Calculated properties

| formula | symmetry | case | functional | remark | result |
|---|---|---|---|---|---|
| H2MoO3Cl2 | Pmn21 | W_Mo, 1 out of 4 | rev-vdW-DF2 | doubtful | lattice constant c 6.903 Å |
| ordered Cr2In0.5Al0.5C | P-6m2 | neutral C_Al, 32-atom cell, μi = μi(pure element) | r²SCAN | doubtful: the cells may be in different spin or electronic states, so their differences needn't come from the stated change | formation energy E_f 2.4 eV |
| NbHf3S8 | P-3m1 | neutral S_i, supercell size: 36 atoms | r²SCAN+D3(BJ) | - | greatest distance moved by any host atom 1.037 Å |
| Pb3Ba | - | (0001) surface slab, around 14 Å in thickness | HSE06 | - | computed E_gap 0.0 eV |
| Sc4Y4As4Bi3Sb | R3m | - | GGA-PBEsol | - | formation energy -1.2 eV atom⁻¹ |
| Ga2S2Te | R-3m | - | LDA | without LO-TO splitting | highest phonon wavenumber at q = 0 (without LO–TO splitting) 318 1/cm |
| In8Mg3Ca3 | C2/m | neutral O_i, supercell size: 28 atoms | GGA-PBEsol | - | electronic density of states near the Fermi level (within about 0.4 eV) 0.331 states/eV per atom |
| Sn2O3 | - | Sb substituting for Sn (6-fold site) in a sheet, 1 in 12 | GGA-PBEsol | - | total spin moment per cell 1 Bohr magnetons; highest spin magnetic moment among all atomic sites 0.155 Bohr magnetons |
| NbScO4 | Pnc2 | - | r²SCAN | - | median of the energy distribution of optical transitions 7.359 eV |
| SrV2P4O14 | P-1 | - | HSE06 | - | computed electronic gap between occupied and empty levels 3.146 eV; highest spin magnetic moment among all atomic sites 1.648 Bohr magnetons |
| (110)-oriented AgCsS3 surface | C2/c | 10.3 Å thick | SCAN+rVV10 | doubtful: a label or description may not fit the structure that was computed | CBM depth below vacuum 3.1 eV |
| (11-20)-oriented Pb2MgSSe2 surface | P3m1 | 4.1 Å thick | SCAN+rVV10 | - | CBM depth below vacuum 3.0 eV |
| (110)-oriented Ga5Co4Rh surface | P4/mmm | 8.2 Å thick | LDA | - | electronic density of states near the Fermi level (within about 0.2 eV) 0.703 states/eV per atom; highest spin magnetic moment among all atomic sites 0.005 Bohr magnetons |
| Cd5MgSe2Te4 | P3m1 | Sb_Te (site 3 of 4), 1 out of 12 | r²SCAN+rVV10 | doubtful: the moment doesn't fit the electron count, so bands are partly filled on this k-mesh | computed maximum gap around the Fermi energy 0.661 eV; computed electronic gap between occupied and empty levels 0.000 eV |
| Mo5Sb4 | I4/m | Pb substituting for Sb, 1 in 12 | PET-MAD-S 1.6 (machine-learned potential) | - | energy of substitution 0.9 eV |
| GdNiAl | P-62m | (10-10) surface, 17.7 Å film | HSE06 | - | net magnetization 2.5 Bohr magnetons per atom |